Simulation summary

DFT-HSE06 predicts that a vacancy on the arsenic sublattice in ZnGa4As4S (space group R3m) (site 3a: 0 0 0.95) (remark: further charges may be stable) has a (+3/+1) charge transition level above the VBM of 0.22 eV, a (+3/+1) charge transition level below the CBM of 1.21 eV, a (+1/-1) charge transition level above the VBM of 0.82 eV and a (+1/-1) charge transition level below the CBM of 0.60 eV.